HSE06 + transition-state theory with a kT/h prefactor predicts that As_2O≡Ga• near Al2O3 on cation-terminated In0.5Ga0.5As(001) (0.5 Å into the In0.5Ga0.5As from interface 2, the lower cation-terminated (001) face of In0.5Ga0.5As against Al2O3, total charge 0, reaction: among the atoms of Ga-H + H′2, a step that breaks In-H and H-H and forms Ga-H, In-O and H-H) (remark: one path at one site in one model; a more direct path may be much lower; not checked against measurements) has a log10 of the ZPE-corrected reverse rate constant in s⁻¹ at 125 °C of 3.9 and a log10 of the ZPE-corrected reverse rate constant in s⁻¹ at 400 °C of 7.8. HSE06 + transition-state theory with a kT/h prefactor gives a Ge dangling bond with two Ge and one Si back-bond near the SiO2/Si0.25Ge0.75(001) interface, the Si0.25Ge0.75 relaxed (0.5 Å into the Si0.25Ge0.75 from interface 2, total charge 0, reaction: Ge• + H2O → Ge-OH + H) (remark: one path at one site in one model; the bonds that change differ from those named; the released atom ends up bonded, not free; may include a change elsewhere in the stack; not checked against measurements) a log10 of the ZPE-corrected reverse rate constant in s⁻¹ at 125 °C of 3.5. HSE06 + transition-state theory with a kT/h prefactor predicts that an O vacancy near the interface of amorphous SiO2 on β-Ga2O3(-201) (5.1 Å into the amorphous SiO2 from interface 1, total charge 0, reaction: Si-Si + a free H atom → Si• + H-Si, or a bridge of H) (remark: one path at one site in one model; not checked against measurements) has a log10 of the ZPE-corrected reverse rate constant in s⁻¹ at 125 °C of -1.1 and a log10 of the ZPE-corrected reverse rate constant in s⁻¹ at 400 °C of 4.8. HSE06+D3(BJ) + transition-state theory with a kT/h prefactor predicts that an O vacancy near the interface of amorphous HfO2 on one-layer WS2 (6.1 Å into the amorphous HfO2 from interface 1, total charge 0, reaction: the O vacancy + H2 → 2 H on its cations) (remark: one path at one site in one model; the H2 is bound to the site; not checked against measurements) has a log10 of the ZPE-corrected reverse rate constant in s⁻¹ at 125 °C of -7.5 and a log10 of the ZPE-corrected reverse rate constant in s⁻¹ at 400 °C of 1.0. HSE06 + transition-state theory with a kT/h prefactor gives oxygen vacancy (V_O) close to the interface between amorphous ZrO2 and amorphous Al2O3 (5.2 Å into the amorphous Al2O3 from interface 1, total charge +2, reaction: H in the O vacancy + H on a nearby anion → the vacancy + H2) (remark: one path at one site in one model; the vacancy has moved by the end; the end differs between HSE06 and r2SCAN; not checked against measurements) a log10 of the ZPE-corrected reverse rate constant in s⁻¹ at 125 °C of -23.2 and a log10 of the ZPE-corrected reverse rate constant in s⁻¹ at 400 °C of -8.2. HSE06 + transition-state theory with a kT/h prefactor gives a Si dangling bond (backed by three Si) near the interface of SiO2 on Si0.75Ge0.25(001) strained to Si (0.8 Å into the Si0.75Ge0.25 from interface 2, total charge +1, reaction: Si-H → H in one of that atom's back bonds) (remark: one path at one site in one model; the products have a lower arrangement; this method missed its lab check) a log10 of the ZPE-corrected reverse rate constant in s⁻¹ at 125 °C of 10.0 and a log10 of the ZPE-corrected reverse rate constant in s⁻¹ at 400 °C of 11.4. RPBE + transition-state theory with a kT/h prefactor gives near-interfacial oxygen vacancy in the HfO2/Si(001) system (1.0 Å into the amorphous HfO2 from interface 2, the lower (001) face of Si against HfO2, total charge 0, reaction: the O vacancy + H2 → 2 H on its cations) (remark: one path at one site in one model; the H2 is bound to the site; may include a change elsewhere in the stack; not checked against measurements) a log10 of the ZPE-corrected reverse rate constant in s⁻¹ at 125 °C of 0.2 and a log10 of the ZPE-corrected reverse rate constant in s⁻¹ at 400 °C of 5.7. HISS + transition-state theory with a kT/h prefactor predicts that a near-interface Si dangling bond with three O back-bonds at SiO2/Si-strained Si0.5Ge0.5(001) (3.6 Å into the amorphous SiO2 from interface 2, total charge 0, reaction: Si-H + HF → Si-F + H2) (remark: one path at one site in one model; not checked against measurements) has a log10 of the ZPE-corrected reverse rate constant in s⁻¹ at 125 °C of -24.1 and a log10 of the ZPE-corrected reverse rate constant in s⁻¹ at 400 °C of -8.7. HSE06 + transition-state theory with a kT/h prefactor predicts that a regular Hf-O bond near the interface of HfO2 on Ge(001) (1.8 Å into the amorphous HfO2 from interface 1, the upper (001) face of Ge against HfO2, total charge 0, reaction: among the atoms of Hf-O + H2O, a step that breaks Ge-Ge, O-Hf, O-Hf, Hf-O and O-H and forms Ge-O, Hf-O, Hf-O and O-H) (remark: one path at one site in one model; a more direct path may be much lower; an end point may not be fully relaxed; r2SCAN's zero-point terms may not suit the hybrids; not checked against measurements) has a log10 of the ZPE-corrected reverse rate constant in s⁻¹ at 125 °C of -16.6 and a log10 of the ZPE-corrected reverse rate constant in s⁻¹ at 400 °C of -4.3. RPBE + transition-state theory with a kT/h prefactor predicts that oxygen vacancy (V_O) close to the interface between amorphous Hf0.5Zr0.5O2 and amorphous SiO2 (0.3 Å into the amorphous Hf0.5Zr0.5O2 from interface 1, total charge 0, reaction: the O vacancy + H2 → 2 H on its cations) (remark: one path at one site in one model; the H2 is bound to the site; not checked against measurements) has a log10 of the ZPE-corrected reverse rate constant in s⁻¹ at 125 °C of -0.1 and a log10 of the ZPE-corrected reverse rate constant in s⁻¹ at 400 °C of 5.4. r2SCAN + transition-state theory with a kT/h prefactor predicts that V_O near the SiO2/4H-SiC interface, polar (0001) and (000-1) faces (5.2 Å into the amorphous SiO2 from interface 1, the Si face, (0001), of 4H-SiC against SiO2, total charge 0, reaction: Si-Si + NH3 → Si-NH2 + H-Si) (remark: one path at one site in one model; an end point may not be fully relaxed; more than one step, with one saddle converged; not checked against measurements) has a log10 of the ZPE-corrected reverse rate constant in s⁻¹ at 125 °C of -17.4 and a log10 of the ZPE-corrected reverse rate constant in s⁻¹ at 400 °C of -4.8. r2SCAN + transition-state theory with a kT/h prefactor gives V_N defect in the interface region of HfO2 on GaN(0001) (0.9 Å into the GaN from interface 2, the N face, (000-1), of GaN against HfO2, total charge +2, reaction: H in the N vacancy → the vacancy + H on a nearby anion) (remark: one path at one site in one model; the products have a lower arrangement; not checked against measurements) a log10 of the ZPE-corrected reverse rate constant in s⁻¹ at 125 °C of 1.7 and a log10 of the ZPE-corrected reverse rate constant in s⁻¹ at 400 °C of 6.5.